Computed values

amorphous In-Ga-Zn-O (In:Ga:Zn = 1:4:1), O atom (bonded to 3 Ga; 4.00 Å from the defect) at interstitial H (charge +1; as a hydroxyl; nearest metals In at 2.5 Å, In at 2.7 Å, Ga at 3.0 Å, In at 3.2 Å and In at 3.3 Å)
functional: r2SCAN
remark: such values missed their lab check; a learned potential made the glass
¹⁷O QCC (C_Q): 5.55 MHz
η (EFG): 0.50